Task: estimate the PBEsol ΔSCF on HSE06 geometries result for an O atom (bonded to 3 Hf at 2.06 to 2.14 Å; 1.9 Å from the defect's centre; 6.9 Å into the amorphous HfO2 from the interface) at an O vacancy (charge +2; 6.6 Å into the amorphous HfO2 from the interface) in a stack of HfO2 on Si(001) (remark: atoms' shifts narrowly missed their lab check; one small model of the interface).
Answer: screening contribution to the O 1s binding-energy shift with respect to the average inside the a-HfO2 without the defect -0.04 eV